Calculated properties

With HISS, we obtain for the (100) surface of Ag2SiSe3 (Cmc21) (6.0 Å film) a calculated smallest direct gap of 3.026 eV.
With DFT (LDA), we obtain for orthorhombic Pt₃Ir₃Rh₂ (C222, No. 21) (remark: doubtful: it includes the strain energy of another functional's geometry) an E_mix (ref. RhPt₃ and RhIr₃, both I4/mmm) of 30.48 meV atom⁻¹.
With vdW-DF2, we obtain for triclinic Zn₂Cu₄Si₂TeSe₇ (P1, No. 1) (two dopants in close proximity) (remark: doubtful: it includes the strain energy of another functional's geometry) an E_int of the pair (< 0 for attraction) of 0.127 eV.
Calculations on a neutral S-on-Ge antisite in Sr4GeS5 (I4) (40-atom cell) with DFT-HSE06 yield a mean outward displacement of first-shell atoms from the defect site of -0.047 angstrom and a largest atomic shift in the host crystal of 0.411 angstrom.
With r2SCAN+D3(BJ), we obtain for a two-dimensional (2D) nanosheet of trigonal Nb₂Se₃ (P3m1, No. 156) (3L) (remark: doubtful) a WF of 5.30 eV.
With DFT-HSE06, we obtain for Ba3Sc4O9 (R-3m) a calculated largest eigenvalue gap in the neighborhood of the Fermi level of 4.963 eV and a calculated HOMO-LUMO energy gap ΔEHL of 4.963 eV.
With r2SCAN+D3(BJ)-ATM, we obtain for substitutional Ru on the Cu site (Ru_{Cu}) in orthorhombic CuBa₂O₃ (Immm, No. 71) (site fraction 1/5) (remark: doubtful: it includes the strain energy of another functional's geometry) a substitutional energy of -0.35 eV.
Calculations on Y6GaSn2 (P-62m) with SevenNet-l3i5 (machine-learned potential) yield an atomic volume of 28.4 A^3/atom.
Calculations on the (110) surface of MnCoPtAl (F-43m) (6.3 Å film) with DFT-r2SCAN yield an electronic DOS in a window of about ±0.2 eV centered on the Fermi energy of 0.436 states/eV per atom and a highest spin moment of any atom of 4.022 Bohr magnetons.
Calculations on a tetragonal Ru₂ScP₂(100) slab (I4/mmm, No. 139) (film 6.0 angstroms in thickness) with DFT-r2SCAN yield a WF of 4.49 eV.
With DFT-PBEsol, we obtain for tetragonal Ni₁₂Co₂TiZr (I4/mmm, No. 139) an electronic DOS in a window of about ±0.4 eV centered on the Fermi energy of 1.122 states/eV per atom, a spin polarization near EF of -55.28 %, a highest spin moment of any atom of 1.846 Bohr magnetons, a MCA energy (positive for easy-axis anisotropy) of -0.048 meV atom⁻¹, a MAE density (easy axis if positive) of -0.692 MJ/m³ and an orbital moment of the most magnetic element of 0.129 Bohr magnetons.
Calculations on Ni substituting for Co in Mo2IrCo (P4/mmm) (1 in 8) with r2SCAN+rVV10 yield a substitutional energy of -0.24 eV.
Calculations on a rhombohedral AlZnSbTe(11-20) slab (R3m, No. 160) (film 8.7 angstroms in thickness) with WC yield a CBM depth below vacuum of 3.82 eV.
With DFT-PBEsol, we obtain for substitutional W on the Hf site (W_{Hf}) in trigonal ZrHfCTe (P-3m1, No. 164) (site fraction 1/8) a substitutional energy of 2.62 eV.
With rVV10, we obtain for substitutional In on the Cd site (In_{Cd}) in monoclinic SnCd₂Br₆ (C2/m, No. 12) (site fraction 1/8) a substitutional energy of 0.75 eV.
With optB88-vdW, we obtain for neutral Cd on the Hg site (Cd_{Hg}) in trigonal ZnHgCd₄Se₆ (P3m1, No. 156) (relative to the pure elements, supercell of 48 atoms) (remark: doubtful: it includes the strain energy of another functional's geometry) a formation enthalpy of -0.99 eV.